DFT results

amorphous oxide of In and Zn in the atomic ratio 5:1, O atom (bonded to 3 In; 3.06 Å from the defect) at interstitial H (charge +1; as a hydroxyl; nearest metals Zn at 2.4 Å, In at 2.6 Å, In at 2.7 Å, In at 2.8 Å and Zn at 2.8 Å); r²SCAN (remark: not checked against measurements; a learned potential made the glass; without the cell's charged background, about 0.2 eV higher per unit of positive charge; with the core hole its sign may differ); initial-state ΔBE(O 1s) vs. the O mean in the defect-free film -0.45 eV; initial-state oxygen 1s core-electron binding energy minus that of the same atom without the defect 0.05 eV
amorphous ZrO2 sandwiched between TiN(001) electrodes with 5.2 additional O atoms/nm², N atom (bonded to 6 Ti at 2.07 to 2.15 Å; 3.0 Å from the defect's centre; 2.2 Å into the electrode from the electrode's other outer plane) at O on N's site (4.3 Å into the electrode from the electrode's outer plane) in a stack; LAK ΔSCF on r2SCAN geometries (remark: atoms' shifts narrowly missed their lab check; one small model of the interface); N 1s CEBE (zero at EF, scale calibrated to one measured line) 397.17 eV; N 1s core-level shift relative to the mean binding energy inside the defect-free electrode -0.06 eV